Computed values

compound; symmetry; system; theory; remark; net spin on the atom (in its Voronoi cell) [electrons]
orthorhombic hafnium dioxide (HfO2); Pca21, no. 29; Al–vacancy complex (AlHf–VO), charge +2, spin 1/2, on the O site with 4 Hf at a mean 2.18 Å, about C1 symmetry, nucleus: Hf with 6 O at 2.00 to 2.20 Å, 3.24 Å from the atom with the most spin; PBEsol on HSE06 geometries; the electron may be partly the host's own; -0.003